With LAK, we obtain for MoPt2-type WPt2 (remark: not checked against measurements) a G/A (ballistic) across (111) of 1.02 ×10¹⁵ S/m² and an orientation-averaged ballistic conductance per unit area of 0.831 ×10¹⁵ S/m².
Calculations on WNi4 [I4/m] with PBEsol (remark: not checked against measurements) yield a G/A (ballistic) across (001) of 0.754 ×10¹⁵ S/m², a G/A (ballistic) across (100) of 0.567 ×10¹⁵ S/m², a G/A (ballistic) across (110) of 0.570 ×10¹⁵ S/m², a G/A (ballistic) across (101) of 0.705 ×10¹⁵ S/m², a G/A (ballistic) across (111) of 0.681 ×10¹⁵ S/m² and an orientation-averaged ballistic conductance per unit area of 0.632 ×10¹⁵ S/m².
With RPBE, we obtain for TaIr [Pmma] (remark: not checked against measurements; the lattice has imaginary phonons at 295 K in one or more functionals) a G/A (ballistic) across (111) of 0.937 ×10¹⁵ S/m² and an orientation-averaged ballistic conductance per unit area of 0.828 ×10¹⁵ S/m².
With HSE06, we obtain for Ni3Sn4 [C2/m] (remark: not checked against measurements) a G/A (ballistic) across (111) of 0.579 ×10¹⁵ S/m² and an orientation-averaged ballistic conductance per unit area of 0.538 ×10¹⁵ S/m².
Calculations on Sc3OsC4 [Immm] with TASK (remark: not checked against measurements; the lattice has imaginary phonons at 295 K in one or more functionals) yield a G/A (ballistic) across (001) of 0.165 ×10¹⁵ S/m², a G/A (ballistic) across (100) of 0.290 ×10¹⁵ S/m², a G/A (ballistic) across (010) of 0.663 ×10¹⁵ S/m², a G/A (ballistic) across (110) of 0.463 ×10¹⁵ S/m², a G/A (ballistic) across (101) of 0.286 ×10¹⁵ S/m² and a G/A (ballistic) across (011) of 0.627 ×10¹⁵ S/m².